DFT results

| Crystal | Symmetry | System | Theory | Remark | Result |
|---|---|---|---|---|---|
| CaIn2Ir4Ge4 | - | (001) film, about 13 Å thick (on the ordered crystal's own axes), with Sn for the outermost Ge | DFT-LDA | - | density of states within about 0.2 eV of the Fermi energy 0.420 states/eV per atom |
| CaIn2Te4 | I422 | - | PET-MAD-S 1.6+D3(BJ) (machine-learned potential) | - | enthalpy of formation -0.80 eV atom⁻¹ |
| RbScS₂ | - | slab cut parallel to the (112̄0) plane, approx. thickness 10 Å, K instead of the outermost Rb | HISS | - | E_vac − E_VBM 5.30 eV |
| CdSb₂ | I4₁22 | substitutional tellurium on the antimony site (Te_Sb), 1-in-16 replacement | r2SCAN meta-GGA | - | unit-cell parameter a 8.694 Å; unit cell dimension c 5.168 Å; mean dopant-site bond length (CN = 4) 2.984 Å; relative change in mean atomic volume 1.339 % |
| Zr₃Ga₃Al | C2/m | - | DFT-LDA | doubtful: it includes the strain energy of another functional's geometry | enthalpy of formation -0.65 eV atom⁻¹ |
| TaMoS₃Se | Cm | - | r2SCAN+D3(BJ) | - | cell volume per atom 19.1 Å^3/atom |
| GaAl3P2As2 | P3m1 | - | DFT-LDA | doubtful: it includes the strain energy of another functional's geometry | enthalpy of formation -0.51 eV atom⁻¹ |
| In₃GaN₂As₂ | Cmm2 | neutral vacancy on the nitrogen sublattice (V_N), 32-site supercell, all Δμ = 0 relative to the elemental phases | r2SCAN+SOC | doubtful: it includes the strain energy of another functional's geometry | formation enthalpy 0.39 eV |
| Zr₂TiPd₄Sb₄ | I4̄2m | - | SCAN | doubtful: it includes the strain energy of another functional's geometry | mixing energy relative to Zr₃Pd₄Sb₄ and Ti₃Pd₄Sb₄ in the I4̄2m structure 6.975 meV atom⁻¹ |
| Ti₃Co₂Cu | - | slab cut parallel to the (110) plane, approx. thickness 8 Å, Ir instead of the outermost Co | HSE06 hybrid DFT | - | computed energy band gap 0.00 eV |
| HfTi₂Ru₆Fe₃C₃ | C2/m | - | r2SCAN meta-GGA | - | cell volume per atom 12.2 Å^3/atom |
| NiAg₂Al₅(112̄0) | R3m | 4.3 Å thick | DFT-LDA | - | magnetic moment per atom 0.02 μ_B/atom |
| Ca₄O₃F₂ | C2/m | substitutional nitrogen on the oxygen site (N_O) (6-fold site), 1-in-9 replacement | r2SCAN+D3(BJ)-ATM | - | total spin moment per cell 1 μ_B; maximum site-projected spin moment 0.806 μ_B |
| LaYZn4Ga4 | Cmmm | - | r2SCAN meta-GGA | - | density of states within about 0.4 eV of the Fermi energy 0.298 states/eV per atom; mixing energy relative to YZn₂Ga₂ and LaZn₂Ga₂ in the I4/mmm structure 5.481 meV atom⁻¹ |
| Ta₃Mo₅C₄N₄ | Cm | - | r2SCAN meta-GGA | - | density of states within about 0.4 eV of the Fermi energy 0.317 states/eV per atom |
| BiTeSe₄ | P2/m | - | DFT-LDA | - | density of states within about 0.2 eV of the Fermi energy 0.436 states/eV per atom |
| Ti2Cr2C3 | R-3m | (10-11) surface, 12.7 Å film | DFT (PBEsol) | - | density of states within about 0.2 eV of the Fermi energy 0.716 states/eV per atom; spin polarization near the Fermi level -0.05 %; maximum site-projected spin moment 0.697 μ_B |
| YPdGa(001) | Pnma | 7.5 Å thick | r2SCAN meta-GGA | - | surface energy per unit area 1.57 J m⁻² |
| TiCoAl | I4mm | - | EAM (force field) | doubtful: it relaxed to a cell whose proportions differ from the given one's by over 8% | cell volume per atom 15.0 Å^3/atom |
| B2 PdCu | Pm3̄m | substitutional platinum on the copper site (Pt_Cu), 1-in-16 replacement | PBEsol+SOC | - | ΔE_sub 0.45 eV |
| Ti₂IrSi₂(010) | C2/m | 3.9 Å thick | r2SCAN meta-GGA | - | WF 4.53 eV |
| BaMnWO₆(112̄0) | P312 | 5.1 Å thick | r2SCAN meta-GGA | - | electron affinity (EA) 4.83 eV |
| AgCu₆ | R3̄ | substitutional platinum on the silver site (Pt_Ag), 1-in-4 replacement | DFT (PBEsol) | - | density of states within about 0.4 eV of the Fermi energy 0.318 states/eV per atom |
| DyMoB₄(010) | Pbam | 11.6 Å thick | PBEsol+U+SOC | - | magnetic moment per atom 0.83 μ_B/atom |
| BaCa₂Br₆ | P3̄1m | neutral barium-on-calcium antisite (Ba_Ca), supercell of 27 atoms | DD-RSH-CAM | - | computed largest E_g near the Fermi energy 7.706 eV; computed occupied-unoccupied gap 7.706 eV |
| chalcopyrite ZnSnSb₂ | - | substitutional indium on the tin site (In_Sn), 1-in-8 replacement | DFT-LDA | doubtful: it includes the strain energy of another functional's geometry | ΔE_sub -0.04 eV |
| CaMg₄La₅(110) | P4/mmm | 11.1 Å thick | r2SCAN meta-GGA | doubtful | density of states within about 0.2 eV of the Fermi energy 1.163 states/eV per atom |
| CsLuTe2 | R-3m | (11-20) surface, 8.8 Å film | r2SCAN+SOC | doubtful: it includes the strain energy of another functional's geometry | surface energy per unit area 0.36 J m⁻² |
| Ti5RhPd4 | P4/mmm | - | r2SCAN+D3(BJ) | - | cell volume per atom 14.9 Å^3/atom |
| TiAu3Zn2 | P4/mmm | (110) surface, 10.8 Å film | r2SCAN meta-GGA | - | WF 4.56 eV |
| Pt₈Pd(110) | I4/mmm | 5.9 Å thick | BEEF-vdW | - | density of states within about 0.2 eV of the Fermi energy 1.912 states/eV per atom |
| In2Ga2STe3 | R3m | - | DFT (PBEsol) | - | bulk modulus B 50 GPa |